{"compound": "C8H7NO3S", "space_group": "P21/m, #11", "method": "r²SCAN+rVV10", "electron density-of-states effective mass [m₀]": 5.9, "effective density of states at the conduction band edge at 300 K [cm⁻³]": 3.6e+20, "energy separation between the two lowest conduction bands [eV]": 0.21, "hole mass [m₀]": 5.9, "valence band DOS mass [m₀]": 7.4, "valence band effective density of states N_v at 300 K [cm⁻³]": 5e+20}
{"compound": "DyTmCu2O4", "space_group": "P-3m1, #164", "method": "r²SCAN", "electron density-of-states effective mass [m₀]": 1.0, "effective density of states at the conduction band edge at 300 K [cm⁻³]": 2.5e+19, "energy separation between the two lowest conduction bands [eV]": 0.62, "hole mass [m₀]": 3.4, "valence band DOS mass [m₀]": 14, "valence band effective density of states N_v at 300 K [cm⁻³]": 1.2e+21}
{"compound": "NbHSeS", "space_group": "R3m, #160", "method": "r²SCAN+rVV10", "electron density-of-states effective mass [m₀]": 2.2, "effective density of states at the conduction band edge at 300 K [cm⁻³]": 8.2e+19, "energy separation between the two lowest conduction bands [eV]": 0.74, "hole mass [m₀]": 0.86, "valence band DOS mass [m₀]": 2.7, "valence band effective density of states N_v at 300 K [cm⁻³]": 1.1e+20}
{"compound": "CaMn(BO3)2", "space_group": "R-3, #148", "method": "r²SCAN+U", "electron density-of-states effective mass [m₀]": 18, "effective density of states at the conduction band edge at 300 K [cm⁻³]": 1.9e+21, "energy offset of the next same-spin conduction band [eV]": 0.08, "hole mass [m₀]": 4.5, "valence band DOS mass [m₀]": 12, "valence band effective density of states N_v at 300 K [cm⁻³]": 1e+21}
{"compound": "Nb2P4O15", "space_group": "P-1, #2", "method": "r²SCAN", "electron density-of-states effective mass [m₀]": 5.6, "effective density of states at the conduction band edge at 300 K [cm⁻³]": 3.3e+20, "energy separation between the two lowest conduction bands [eV]": 0.05, "hole mass [m₀]": 6.0, "valence band DOS mass [m₀]": 6.0, "valence band effective density of states N_v at 300 K [cm⁻³]": 3.7e+20}
{"compound": "CsK2MnH6", "space_group": "I4/mmm", "method": "r²SCAN", "electron density-of-states effective mass [m₀]": 0.99, "effective density of states at the conduction band edge at 300 K [cm⁻³]": 2.5e+19, "energy offset of the next same-spin conduction band [eV]": 0.24, "hole mass [m₀]": 21, "valence band DOS mass [m₀]": 15, "valence band effective density of states N_v at 300 K [cm⁻³]": 1.4e+21}
{"compound": "RbZnMnCl5", "space_group": "C2/c, #15", "method": "r²SCAN+U+rVV10", "electron density-of-states effective mass [m₀]": 0.51, "effective density of states at the conduction band edge at 300 K [cm⁻³]": 9.2e+18, "energy offset of the next same-spin conduction band [eV]": 0.38, "hole mass [m₀]": 6.4, "valence band DOS mass [m₀]": 7.3, "valence band effective density of states N_v at 300 K [cm⁻³]": 4.9e+20}
{"compound": "CdRhTeO6", "space_group": "P-31c", "method": "r²SCAN", "electron density-of-states effective mass [m₀]": 6.9, "effective density of states at the conduction band edge at 300 K [cm⁻³]": 4.5e+20, "energy offset of the next same-spin conduction band [eV]": 0.00, "absolute energy difference between the majority- and minority-spin conduction band edges [eV]": 1.79, "hole mass [m₀]": 3.6, "valence band DOS mass [m₀]": 5.8}
{"compound": "Tl2BiSbTe4", "space_group": "P2/m", "method": "r²SCAN+rVV10", "electron density-of-states effective mass [m₀]": 0.13, "effective density of states at the conduction band edge at 300 K [cm⁻³]": 1.2e+18, "energy separation between the two lowest conduction bands [eV]": 0.17, "hole mass [m₀]": 0.13, "valence band DOS mass [m₀]": 0.12, "valence band effective density of states N_v at 300 K [cm⁻³]": 1e+18}
{"compound": "C12H8BrF3N2O3", "space_group": "P-1, #2", "method": "r²SCAN+rVV10", "electron density-of-states effective mass [m₀]": 12, "effective density of states at the conduction band edge at 300 K [cm⁻³]": 1e+21, "energy separation between the two lowest conduction bands [eV]": 0.00, "hole mass [m₀]": 14, "valence band DOS mass [m₀]": 11, "valence band effective density of states N_v at 300 K [cm⁻³]": 9.5e+20}
{"compound": "LiCaUS4", "space_group": "Imma, #74", "method": "r²SCAN+rVV10", "electron density-of-states effective mass [m₀]": 12, "effective density of states at the conduction band edge at 300 K [cm⁻³]": 1.1e+21, "energy offset of the next same-spin conduction band [eV]": 0.00, "valence band DOS mass [m₀]": 34, "valence band effective density of states N_v at 300 K [cm⁻³]": 4.9e+21, "valence-band separation E_v1 − E_v2 within the VBM spin channel [eV]": 0.00}
{"compound": "TlCoFeF6", "space_group": "P-1, #2", "method": "r²SCAN+U", "electron density-of-states effective mass [m₀]": 36, "effective density of states at the conduction band edge at 300 K [cm⁻³]": 5.3e+21, "energy offset of the next same-spin conduction band [eV]": 0.02, "absolute energy difference between the majority- and minority-spin conduction band edges [eV]": 0.00, "hole mass [m₀]": 12, "valence band DOS mass [m₀]": 11}
{"compound": "Ac3CuAl2O9", "space_group": "P-3m1", "method": "r²SCAN", "electron density-of-states effective mass [m₀]": 1.8, "effective density of states at the conduction band edge at 300 K [cm⁻³]": 6.2e+19, "energy offset of the next same-spin conduction band [eV]": 0.23, "hole mass [m₀]": 1.6, "valence band DOS mass [m₀]": 2.7, "valence band effective density of states N_v at 300 K [cm⁻³]": 1.1e+20}
{"compound": "CuUI6", "space_group": "C2", "method": "r²SCAN+rVV10", "electron density-of-states effective mass [m₀]": 10, "effective density of states at the conduction band edge at 300 K [cm⁻³]": 8e+20, "energy offset of the next same-spin conduction band [eV]": 0.00, "hole mass [m₀]": 6.3, "valence band DOS mass [m₀]": 4.2, "valence band effective density of states N_v at 300 K [cm⁻³]": 2.2e+20}
{"compound": "ThHfN2Se", "space_group": "P21/m", "method": "r²SCAN", "electron density-of-states effective mass [m₀]": 2.2, "effective density of states at the conduction band edge at 300 K [cm⁻³]": 8.1e+19, "energy separation between the two lowest conduction bands [eV]": 0.00, "hole mass [m₀]": 0.82, "valence band DOS mass [m₀]": 0.87, "valence band effective density of states N_v at 300 K [cm⁻³]": 2e+19}
{"compound": "Ca2ZnO3", "space_group": "Cmc21, #36", "method": "r²SCAN", "electron density-of-states effective mass [m₀]": 0.42, "effective density of states at the conduction band edge at 300 K [cm⁻³]": 6.9e+18, "energy separation between the two lowest conduction bands [eV]": 1.64, "hole mass [m₀]": 2.4, "valence band DOS mass [m₀]": 15, "valence band effective density of states N_v at 300 K [cm⁻³]": 1.4e+21}
{"compound": "Na6CdBr2Cl6", "space_group": "Fm-3m", "method": "r²SCAN+rVV10", "electron density-of-states effective mass [m₀]": 0.49, "effective density of states at the conduction band edge at 300 K [cm⁻³]": 8.6e+18, "energy separation between the two lowest conduction bands [eV]": 1.67, "hole mass [m₀]": 4.1, "valence band DOS mass [m₀]": 12, "valence band effective density of states N_v at 300 K [cm⁻³]": 1.1e+21}
{"compound": "Mg2CoTa2O8", "space_group": "C2/c, #15", "method": "r²SCAN+U", "electron density-of-states effective mass [m₀]": 6.7, "effective density of states at the conduction band edge at 300 K [cm⁻³]": 4.3e+20, "energy offset of the next same-spin conduction band [eV]": 0.00, "absolute energy difference between the majority- and minority-spin conduction band edges [eV]": 0.49, "hole mass [m₀]": 6.6, "valence band DOS mass [m₀]": 3.8}
{"compound": "LiMo2O4", "space_group": "C2/c, #15", "method": "r²SCAN+U", "electron density-of-states effective mass [m₀]": 13, "effective density of states at the conduction band edge at 300 K [cm⁻³]": 1.1e+21, "energy offset of the next same-spin conduction band [eV]": 0.00, "hole mass [m₀]": 4.2, "valence band DOS mass [m₀]": 6.7, "valence band effective density of states N_v at 300 K [cm⁻³]": 4.3e+20}
{"compound": "Rb3Pm(BO3)2", "space_group": "P-3m1, #164", "method": "r²SCAN", "electron density-of-states effective mass [m₀]": 0.56, "effective density of states at the conduction band edge at 300 K [cm⁻³]": 1e+19, "energy separation between the two lowest conduction bands [eV]": 1.71, "hole mass [m₀]": 2.6, "valence band DOS mass [m₀]": 4.2, "valence band effective density of states N_v at 300 K [cm⁻³]": 2.2e+20}
{"compound": "ZnFeSiO4·H2O", "space_group": "Cc, #9", "method": "r²SCAN+U", "electron density-of-states effective mass [m₀]": 0.43, "effective density of states at the conduction band edge at 300 K [cm⁻³]": 7e+18, "energy offset of the next same-spin conduction band [eV]": 0.95, "hole mass [m₀]": 21, "valence band DOS mass [m₀]": 15, "valence band effective density of states N_v at 300 K [cm⁻³]": 1.4e+21}
{"compound": "Rb2PbHgCl6", "space_group": "R-3, #148", "method": "r²SCAN+rVV10", "electron density-of-states effective mass [m₀]": 0.85, "effective density of states at the conduction band edge at 300 K [cm⁻³]": 2e+19, "energy separation between the two lowest conduction bands [eV]": 2.57, "hole mass [m₀]": 0.66, "valence band DOS mass [m₀]": 1.8, "valence band effective density of states N_v at 300 K [cm⁻³]": 6.3e+19}
{"compound": "Zr3Ni4Bi2Sb2", "space_group": "I-42m", "method": "r²SCAN", "electron density-of-states effective mass [m₀]": 0.84, "effective density of states at the conduction band edge at 300 K [cm⁻³]": 1.9e+19, "energy separation between the two lowest conduction bands [eV]": 0.02, "hole mass [m₀]": 0.62, "valence band DOS mass [m₀]": 1.8, "valence band effective density of states N_v at 300 K [cm⁻³]": 6.2e+19}
{"compound": "ordered SnAs0.5P0.5", "space_group": "R3m, #160", "method": "r²SCAN+rVV10", "electron density-of-states effective mass [m₀]": 0.83, "effective density of states at the conduction band edge at 300 K [cm⁻³]": 1.9e+19, "energy separation between the two lowest conduction bands [eV]": 1.12, "hole mass [m₀]": 0.45, "valence band DOS mass [m₀]": 1.9, "valence band effective density of states N_v at 300 K [cm⁻³]": 6.3e+19}